Computed values

| formula | symmetry | functional | avg. distance from Pb to its 2 NNs [Å] |
|---|---|---|---|
| Zr2SnPbH6 | Amm2 | DFT-PBE | 1.990 |
| Pb2Si4C3Ge3 | Cm | DFT (r2SCAN) | 2.396 |